{"compound": "Ag", "space_group": "Fm-3m", "system": "in shear on (001) along [110], other stresses relaxed", "method": "DFT-r2SCAN", "remark": "past the first instability in r2SCAN", "distance between the Ag-Ag neighbours that the load stretches most (at 14% shear strain) [Å]": 3.099, "distance between the Ag-Ag neighbours that the load stretches most (at 17.5% shear strain) [Å]": 3.156, "distance between the Ag-Ag neighbours that the load stretches most (at 21% shear strain) [Å]": 3.213, "distance between the Ag-Ag neighbours that the load stretches most (at 24.5% shear strain) [Å]": 3.271}